Calculated properties

| formula | space group | method | remark | harmonic average of the effective mass of holes over crystal directions [mₑ] |
|---|---|---|---|---|
| magnesium difluoride (MgF2) | P6_222, hexagonal | DFT-PBEsol | doubtful | 8.175 |